Calculated properties

Calculations on tetragonal Pd3PtCu4 [P4/mmm, #123] (P4/mmm order with 33% unlike pairs) with PBEsol yield a density of states within about 0.4 eV of the Fermi level of 1.127 states/eV per atom and an energy relative to the Im-3m order of 4.339 meV/atom.
Calculations on WNb2S6 [P-6m2] (at 0.5 GPa) with GFN1-xTB (tight binding) (remark: doubtful: it relaxed to a cell whose proportions differ from the given one's by over 8%) yield a density of states within about 0.2 eV of the Fermi level of 0.547 states/eV per atom.
Calculations on orthorhombic ZrNbAg6 [Amm2, #38] with HSE06 (remark: doubtful: it includes the strain energy of another functional's geometry) yield an energy of formation of 0.25 eV per atom.
Calculations on orthorhombic Y4GeBiSe2 [Imma, #74] (Imma order with 62% unlike pairs) with PBEsol yield an energy of formation of -1.41 eV per atom.
Calculations on orthorhombic Cu2ZnSiS4 [Pmn2_1, #31] with MGGAC yield an onset of strong absorption (10 per μm) of 3.445 eV, a reflectance at 589 nm of 20.26 %, a refractive index at 589 nm of 2.637, an extinction coefficient at 589 nm of 0.001, a refractive index at 193 nm of 2.594 and an extinction coefficient at 193 nm of 1.237.
With PET-OMat-S (machine-learned potential), we obtain for cubic La3Hg3Sb4 [I-43d, #220] a volume of 29.3 Å³ per atom.
Calculations on trigonal W2VS5Te [P3m1, #156] with r²SCAN+D3(BJ) yield an energy of formation of -0.84 eV per atom.
With MACE-MPA-0 (machine-learned potential), we obtain for trigonal Cd2Au2AsSb [P3m1, #156] a volume of 23.1 Å³ per atom.
Calculations on tetragonal ordered Cd0.8Mg0.2S [I-4m2, #119] with r2SCAN yield a volume of 24.8 Å³ per atom.
Calculations on hexagonal ScP [P6_3/mmc, #194] with HSE06 yield a density of states within about 0.2 eV of the Fermi level of 0.072 states/eV per atom.
Calculations on triclinic C10H22MnN4O16P4 [P-1, #2] (at 2.5 GPa) with SOGGA yield a largest spin moment on one atom of 4.498 μB.
Calculations on tetragonal CS2 [P4_2/mnm, #136] with r²SCAN+D3(BJ) (remark: doubtful) yield a mean electron mass of 1.51 electron masses.
With TPSSh, we obtain for monoclinic H8Mn3P2O12 [P2_1/c, #14] (remark: not the ground state) a calculated band gap of 3.90 eV.
Calculations on orthorhombic Ti4Ir2Si3Ge [Imma, #74] with PET-OMat-S (machine-learned potential) yield a bulk modulus of 171 GPa.
Calculations on monoclinic C6H8N2 [P2_1/c, #14] with r²SCAN+D3(BJ) (remark: doubtful) yield a lattice constant a of 5.470 Å.
Calculations on rhombohedral NiMoF6 [R-3, #148] (-1.2% uniaxial strain along [0001]) with PBEsol yield a largest spin moment on one atom of 1.514 μB, an energy relative to the unstrained cell of 0.335 meV/atom and a uniaxial stress, positive in tension of -0.688 GPa.
With SCAN0, we obtain for tetragonal Zn2SnSiSb4 [I-4, #82] a calculated smallest direct gap of 1.642 eV.
Calculations on monoclinic C10H8BrN3O2 [P2_1/m, #11] (+1% biaxial strain in the (001) plane) with vdW-DF-cx (remark: doubtful: the k-points may have missed a band edge, or a crossing of bands) yield a hole mass (harmonic mean over directions) of 5.958 m_e.
Calculations on rhombohedral CdSnSTe [R3m, #160] with PBEsol yield an energy relative to the P21/m order of 0.692 meV/atom.
With HSE06, we obtain for orthorhombic GaVO4 [Cmmm, #65] a volume of 9.8 Å³ per atom.
With r2SCAN, we obtain for orthorhombic In2B2PAsSb2 [Amm2, #38] an energy of formation of 0.19 eV per atom.
With r2SCAN, we obtain for orthorhombic Cu2SnTe3 [Cmc2_1, #36] (+2% biaxial strain in the (001) plane) a volume of 29.6 Å³ per atom.
Calculations on trigonal MgCdZn4O6 [P3, #143] (+3% biaxial strain in the (0001) plane, other dimensions held) with HSE06 yield a mean distance to the nearest neighbour of 2.028 Å, a shortest distance from O to its first shell of neighbours of 1.988 Å and a longest distance from O to its first shell of neighbours of 2.282 Å.
With HSE06, we obtain for Fe6PtPdNi2 [P4mm] (-3% biaxial strain in the (001) plane) a density of states within about 0.2 eV of the Fermi level of 0.334 states/eV per atom, a spin polarisation near the Fermi level of -35.61 % and a largest spin moment on one atom of 3.314 μB.
Calculations on orthorhombic VNb2TaSi4 [Pmmm, #47] (at 12 GPa) with LDA yield a density of states within about 0.2 eV of the Fermi level of 0.559 states/eV per atom.
With HSE06, we obtain for trigonal Ba3FeSb2O6 [P-3m1, #164] a calculated band gap of 0.00 eV.
With HISS, we obtain for tetragonal Sr2Pd3CdBi4 [P-4m2, #115] a volume of 26.3 Å³ per atom.
Calculations on tetragonal SrAg4Sb4 [I4/m, #87] with HSE06 yield a calculated band gap of 0.00 eV.
Calculations on Cr3Pt12Al [P4/mmm] with PBEsol yield an energy of formation of -0.35 eV per atom.
With r²SCAN+D3(BJ), we obtain for hexagonal NbS2 [P-6m2, #187] a density of states within about 0.2 eV of the Fermi level of 0.875 states/eV per atom and a mean Fermi velocity of 2.357 10⁵ m/s.
Calculations on MnFe5CoGe [P2/m] (+3% biaxial strain in the (100) plane, other dimensions held) with PBEsol (remark: doubtful: the average over energy may be far from the value at the Fermi level itself, and can even change the other way) yield a density of states within about 0.4 eV of the Fermi level of 0.973 states/eV per atom.
Calculations on tetragonal MnCoSi [I4mm, #107] with PBEsol+SOC yield a calculated band gap of 0.00 eV.